Simulation summary

1. fluorinated m-HfO2(-111) slab with 18.3 F atoms per nm² of surface, O atom (bonded to C, and to Hf of the surface) of intact adsorbed HCOOH, coverage 0.76 × 10¹⁴ cm⁻²: r²SCAN on r²SCAN+rVV10 geometries (remark: the surface is metastable, as it has a lower form; a bond of the surface opens) initial-state Bader charge of O (no core hole) -1.24 e, net Bader charge of the core-ionized oxygen atom, core-hole charge included -0.71 e, increase in the adsorbate's Bader electron population with the core hole (an overestimate of the charge transfer) 0.16
2. pristine (0001) facet of α-phase Al2O3, surface O atom (bonded to 4 Al; level with the adsorbate-free surface's top heavy atom) beside reacted NF3 (split into NO (with O from the slab, with no bond to the surface) and 3 × F (on Al)), coverage 0.73 × 10¹⁴ cm⁻²: r²SCAN on r²SCAN+rVV10 geometries (remark: other products may be lower) initial-state Bader charge of O (no core hole) -1.68 e, net Bader charge of the core-ionized oxygen atom, core-hole charge included -0.96 e
3. (101)-oriented α-cristobalite SiO2 with 4.9 × 10¹⁴ surface Cl atoms/cm², O atom (bonded to Si and Cl of the surface) of reacted atomic O (turned into ClO (with Cl from the slab, on Si)), coverage 0.61 × 10¹⁴ cm⁻²: r²SCAN on r²SCAN+rVV10 geometries (remark: other products may be lower; less sure, as electrons probably drifted into a level that the hole pulls down) net Bader charge of the core-ionized oxygen atom, core-hole charge included -0.62 e, increase in the adsorbate's Bader electron population with the core hole (an overestimate of the charge transfer) 0.57